Simulation summary

According to PET-MAD-S 1.6 (machine-learned potential), K6Au2Si5Ge3 [Pm] has a S-wave velocity of the polycrystalline material of 1.765 km/s and a Debye temperature derived from elastic moduli of 190.0 K.

At the SevenNet-0+D3(BJ) (machine-learned potential) level, monoclinic Na<sub>2</sub>H<sub>8</sub>AsPO<sub>10</sub> [Pm] shows a mean atomic volume of 9.9 A^3/atom.

According to PBEsol+U, an oxygen substitutional on fluorine in cubic NiRb<sub>2</sub>F<sub>6</sub> [Fm-3m] (16.7% O substitution) has a total spin magnetic moment of the cell of 1 Bohr magnetons and a max. atomic spin moment m<sub>s</sub> of 0.754 Bohr magnetons.

At the PBEsol level, natisite-type TiLi<sub>2</sub>GeO<sub>5</sub> shows a calculated maximum bandgap in the neighbourhood of the Fermi energy of 3.586 eV and a calculated occupied-unoccupied gap of 3.586 eV.

At the PBEsol level, orthorhombic Mg<sub>3</sub>CdSeS<sub>3</sub> [Pmm2] shows a Hill shear modulus of 17.26 GPa, an E<sub>Hill</sub> of 46.95 GPa, a largest normal-mode wavenumber at the simulation cell's Brillouin-zone center of 349.2 cm^-1, a Poisson's ratio ν<sub>H</sub> in the Hill approximation of 0.361, a longitudinal wave velocity of the polycrystalline aggregate of 5.025 km/s and a S-wave velocity of the polycrystalline material of 2.346 km/s.

At the r²SCAN level, a neutral Bi vacancy (next to 2 Se and 4 Te) in a sheet of Bi2Sb2SeTe5 (20-atom cell) (remark: doubtful) shows a workfunction of 5.20 eV.

At the PBE level, orthorhombic MnSeO<sub>4</sub> [Cmcm] shows a magnetic moment of 0.83 μB per atom.

According to PBEsol, a (1 0 0)-oriented MnP-type PdSi surface (thickness t = 11.1 Å) has a workfunction of 4.88 eV.